crystal & symmetry & system & theory & remark & result & experiment \\
\hline
(0 0 1) orthorhombic AlW$_2$ surface & Fmmm & slab thickness = 13.1 Å & DFT-r2SCAN & - & WF 5.68 eV & - \\
orthorhombic NbO$_4$Ti & Cmmm & $\mathrm{V_{Nb}}^{×}$, vs. pure elements, 24 atoms/cell & LAK & doubtful: it includes the strain energy of another functional's geometry & formation energy 4.24 eV & - \\
(0 1 0) orthorhombic Al$_2$Mo surface & Cmmm & slab thickness = 12.1 Å & DFT-PBE & - & surface energy 1.85 J/m² & - \\
CoNiB2 & P21/m & (001) surface, 16.0 Å film & DFT-PBEsol & - & density of states within about 0.2 eV of the Fermi energy 0.484 states/eV per atom & - \\
(1 1 1) L12 Ni$_3$Pd surface & - & slab thickness = 8.4 Å & CHGNet 0.3.0 (machine-learned potential) & - & surface energy 1.39 J/m² & - \\
(11$\bar{2}$0) trigonal MoN$_2$Ta surface & P3m1 & slab thickness = 9.2 Å & DFT-PBEsol & - & surface energy 1.31 J/m² & - \\
(0 0 1) monoclinic O$_4$TiZr surface & P2/c & slab thickness = 10.2 Å & DFT-r2SCAN & - & surface energy 1.17 J/m² & - \\
wurtzite MgO & P63mc & (10-10) surface, 8.6 Å film & HSE06@PBE & - & computed band gap 4.49 eV & bulk MgO (Fm-3m): band gap 7.6 eV \\
orthorhombic SiTi & Cmmm & $\mathrm{Ni_{Si}}$, substituted fraction x = 1/16 & DFT-PBEsol & - & ΔE$_{sub}$ -0.13 eV & - \\
(0 1 0) orthorhombic PdSiW surface & Pnma & slab thickness = 5.5 Å & DFT-PBE & - & average nearest-neighbor distance ⟨d$_{NN}$⟩ 2.431 Å; slab thickness between the outermost nuclei 4.086 Å; shortest interatomic distance 2.364 Å & - \\
PbAl2O4 & Ama2 & Ga substituting for Al, 1 in 12 & WC & doubtful: it includes the strain energy of another functional's geometry & ΔE$_{sub}$ 2.90 eV & - \\
(1 1 1) cubic Al$_2$Ti surface & Fm$\bar{3}$m & slab thickness = 17.8 Å & DFT-PBEsol & - & average nearest-neighbor distance ⟨d$_{NN}$⟩ 2.634 Å; slab thickness between the outermost nuclei 15.23 Å; shortest interatomic distance 2.542 Å & - \\